DFT results

Crystal  Theory  Remark  Result
amorphous Zr₀.₇Sr₀.₃Ox  r2SCAN+rVV10  a learned potential made the glass  density 5.056 g/cm³; Young's modulus 101 GPa; mean coordination of the cations 6.37; mean bond length 2.268 Å; formation energy -3.58 eV/atom
amorphous GeSiOx (Ge:Si = 50:50)  r2SCAN+rVV10  a learned potential made the glass  density 2.931 g/cm³; Young's modulus 55.8 GPa; mean coordination of the cations 4.02; mean bond length 1.685 Å; formation energy -2.34 eV/atom
amorphous Ti₀.₅Si₀.₃₇Y₀.₁₃Ox  r2SCAN+rVV10  a learned potential made the glass  density 3.463 g/cm³; Young's modulus 97.7 GPa; mean coordination of the cations 5.04; mean bond length 1.898 Å; formation energy -3.23 eV/atom
amorphous Ta₀.₇₇Zn₀.₂₃Ox  r2SCAN+rVV10  a learned potential made the glass  density 7.237 g/cm³; Young's modulus 94.5 GPa; mean coordination of the cations 5.28; mean bond length 1.967 Å; formation energy -2.82 eV/atom
amorphous tin zinc oxide (Zn/(Sn+Zn) = 0.48)  r2SCAN+rVV10  a learned potential made the glass  density 6.190 g/cm³; Young's modulus 116 GPa; mean coordination of the cations 5.16; mean bond length 2.040 Å; formation energy -1.69 eV/atom
amorphous hafnium aluminum oxynitride (Hf₀.₈₂Al₀.₁₈O₁.₅₃₅N₀.₂₅)  r2SCAN+rVV10  a learned potential made the glass  density 8.716 g/cm³; Young's modulus 168 GPa; mean coordination of the cations 5.93; mean bond length 2.066 Å; formation energy -3.33 eV/atom
amorphous La₀.₆₅Si₀.₁₈Nb₀.₁₇Ox  r2SCAN+rVV10  a learned potential made the glass  density 5.487 g/cm³; Young's modulus 81.3 GPa; mean coordination of the cations 6.35; mean bond length 2.325 Å; formation energy -3.51 eV/atom
amorphous Si71B24P5 oxide  r2SCAN+rVV10  a learned potential made the glass  density 2.115 g/cm³; Young's modulus 49.7 GPa; mean coordination of the cations 3.77; mean bond length 1.566 Å; formation energy -2.83 eV/atom
amorphous Te₀.₄₆Se₀.₂₉Ge₀.₁₅As₀.₁  r2SCAN+rVV10  a learned potential made the glass  density 4.986 g/cm³; Young's modulus 17.2 GPa; mean coordination 2.45; mean bond length 2.567 Å; formation energy -0.0125 eV/atom
amorphous Co75B10Cr10Si5  DFT-r2SCAN  a learned potential made the glass  density 8.110 g/cm³; mean coordination 12.3; mean bond length 2.467 Å; formation energy 0.0871 eV/atom
amorphous tin gallium indium oxide (Ga/(Sn+Ga+In) = 0.28, In/(Sn+Ga+In) = 0.2)  r2SCAN+rVV10  a learned potential made the glass  density 6.376 g/cm³; Young's modulus 128 GPa; mean coordination of the cations 5.56; mean bond length 2.050 Å; formation energy -1.83 eV/atom
amorphous Si₀.₈₄Al₀.₁P₀.₀₆Ox  r2SCAN+rVV10  a learned potential made the glass  density 2.260 g/cm³; Young's modulus 66.6 GPa; mean coordination of the cations 4.00; mean bond length 1.627 Å; formation energy -2.94 eV/atom